compound  symmetry  method  B0 [GPa]
ordered Sn0.125Si0.875  I-42m, No. 121  DFT (LDA)  85
AgTaW2  Cmm2, No. 35  EAM (force field)  194
Sr2ZrPbO6  C2/m  SevenNet-0 (machine-learned potential)  124
In3O4  Fd-3m, No. 227  DFT-PBE  121